{"compound": "Ba2LaGaS5", "space_group": "Cmc21", "method": "r²SCAN+rVV10", "mean Bader basin volume (Ba) [Å³]": 26.2, "mean Bader basin volume (La) [Å³]": 21.1, "mean Bader basin volume (Ga) [Å³]": 13.1, "mean Bader basin volume (S) [Å³]": 31.7}
{"compound": "epsilon-iron sesquioxide", "method": "r²SCAN+U", "mean Bader basin volume (Fe) [Å³]": 8.1, "mean Bader basin volume (O) [Å³]": 12.4}
{"compound": "CuAg2", "space_group": "I4/mmm", "method": "r2SCAN", "mean Bader basin volume (Cu) [Å³]": 11.9, "mean Bader basin volume (Ag) [Å³]": 17.1}
{"compound": "TiSn9O20", "space_group": "C2/m", "method": "r2SCAN", "mean Bader basin volume (Ti) [Å³]": 7.0, "mean Bader basin volume (Sn) [Å³]": 9.9, "mean Bader basin volume (O) [Å³]": 13.1}
{"compound": "monoclinic C8H16O6S4Sn", "space_group": "C2/c", "method": "r²SCAN+rVV10", "mean Bader basin volume (Sn) [Å³]": 11.8, "mean Bader basin volume (H) [Å³]": 5.9, "mean Bader basin volume (C) [Å³]": 9.2, "mean Bader basin volume (O) [Å³]": 16.6, "mean Bader basin volume (S) [Å³]": 23.0}
{"compound": "tetragonal Zr8Pd3Cu", "space_group": "P4/mmm", "method": "r2SCAN", "mean Bader basin volume (Zr) [Å³]": 17.9, "mean Bader basin volume (Pd) [Å³]": 23.3, "mean Bader basin volume (Cu) [Å³]": 20.0}
{"compound": "CaAgBiTe3", "space_group": "P21/m", "method": "r²SCAN+rVV10", "mean Bader basin volume (Ag) [Å³]": 21.0, "mean Bader basin volume (Ca) [Å³]": 15.5, "mean Bader basin volume (Bi) [Å³]": 25.5, "mean Bader basin volume (Te) [Å³]": 40.8}
{"compound": "monoclinic KCuSnTe3", "space_group": "P21/m", "method": "r²SCAN+rVV10", "mean Bader basin volume (K) [Å³]": 22.4, "mean Bader basin volume (Cu) [Å³]": 15.1, "mean Bader basin volume (Sn) [Å³]": 20.7, "mean Bader basin volume (Te) [Å³]": 42.7}
{"compound": "LaY2ScTe4", "space_group": "P2/m", "method": "r²SCAN+rVV10", "mean Bader basin volume (La) [Å³]": 23.5, "mean Bader basin volume (Y) [Å³]": 17.4, "mean Bader basin volume (Sc) [Å³]": 13.8, "mean Bader basin volume (Te) [Å³]": 40.6}
{"compound": "triclinic C24H10Cr2F4O10P2", "space_group": "P-1", "method": "r²SCAN+rVV10", "mean Bader basin volume (Cr) [Å³]": 8.2, "mean Bader basin volume (H) [Å³]": 6.3, "mean Bader basin volume (C) [Å³]": 10.7, "mean Bader basin volume (P) [Å³]": 11.9, "mean Bader basin volume (O) [Å³]": 19.2, "mean Bader basin volume (F) [Å³]": 14.6}
{"compound": "monoclinic Na2CdOsO6", "space_group": "P21/c", "method": "r2SCAN", "mean Bader basin volume (Na) [Å³]": 8.0, "mean Bader basin volume (Cd) [Å³]": 14.0, "mean Bader basin volume (Os) [Å³]": 8.8, "mean Bader basin volume (O) [Å³]": 13.8}
{"compound": "monoclinic Ag4Au2Sn", "space_group": "C2/m", "method": "r2SCAN", "mean Bader basin volume (Ag) [Å³]": 17.5, "mean Bader basin volume (Au) [Å³]": 21.1, "mean Bader basin volume (Sn) [Å³]": 18.6}
{"compound": "orthorhombic Y2ScZrSb2", "space_group": "Immm", "method": "r²SCAN+rVV10", "mean Bader basin volume (Y) [Å³]": 18.3, "mean Bader basin volume (Sc) [Å³]": 14.0, "mean Bader basin volume (Zr) [Å³]": 24.3, "mean Bader basin volume (Sb) [Å³]": 39.0}
{"compound": "cubic MgNbCoIr", "space_group": "F-43m", "method": "r2SCAN", "mean Bader basin volume (Mg) [Å³]": 4.9, "mean Bader basin volume (Nb) [Å³]": 13.6, "mean Bader basin volume (Co) [Å³]": 15.3, "mean Bader basin volume (Ir) [Å³]": 25.6}
{"compound": "monoclinic Hf2CoSi2", "space_group": "C2/m", "method": "r2SCAN", "mean Bader basin volume (Hf) [Å³]": 14.2, "mean Bader basin volume (Co) [Å³]": 13.8, "mean Bader basin volume (Si) [Å³]": 17.4}
{"compound": "orthorhombic Sr3GaN3", "space_group": "Pnma", "method": "r2SCAN", "mean Bader basin volume (Sr) [Å³]": 17.8, "mean Bader basin volume (Ga) [Å³]": 11.3, "mean Bader basin volume (N) [Å³]": 18.4}
{"compound": "antiperovskite Y3SnC", "method": "r2SCAN", "mean Bader basin volume (Y) [Å³]": 17.0, "mean Bader basin volume (Sn) [Å³]": 46.2, "mean Bader basin volume (C) [Å³]": 19.3}
{"compound": "orthorhombic LaSc4Si4", "space_group": "P212121", "method": "r2SCAN", "mean Bader basin volume (La) [Å³]": 22.7, "mean Bader basin volume (Sc) [Å³]": 12.4, "mean Bader basin volume (Si) [Å³]": 28.6}
{"compound": "monoclinic Mg5MnI12", "space_group": "C2/m", "method": "r²SCAN+U+rVV10", "mean Bader basin volume (Mg) [Å³]": 6.5, "mean Bader basin volume (Mn) [Å³]": 13.6, "mean Bader basin volume (I) [Å³]": 47.4}
{"compound": "orthorhombic LiTaO3 (lithium metatantalate)", "space_group": "Cmcm", "method": "r2SCAN", "mean Bader basin volume (Li) [Å³]": 3.5, "mean Bader basin volume (Ta) [Å³]": 8.9, "mean Bader basin volume (O) [Å³]": 13.9}
{"compound": "hexagonal Er5Ga3", "space_group": "P63/mcm", "method": "r2SCAN", "mean Bader basin volume (Er) [Å³]": 20.2, "mean Bader basin volume (Ga) [Å³]": 33.5}
{"compound": "orthorhombic Cu8AlSi2", "space_group": "Immm", "method": "r2SCAN", "mean Bader basin volume (Cu) [Å³]": 12.7, "mean Bader basin volume (Al) [Å³]": 7.2, "mean Bader basin volume (Si) [Å³]": 13.2}
{"compound": "hcp xenon", "space_group": "P63/mmc", "method": "r²SCAN+rVV10", "mean Bader basin volume (Xe) [Å³]": 55.5}
{"compound": "orthorhombic CsLiAc2S4", "space_group": "Cmcm", "method": "r²SCAN+rVV10", "mean Bader basin volume (Cs) [Å³]": 38.4, "mean Bader basin volume (Li) [Å³]": 3.6, "mean Bader basin volume (Ac) [Å³]": 25.3, "mean Bader basin volume (S) [Å³]": 36.9}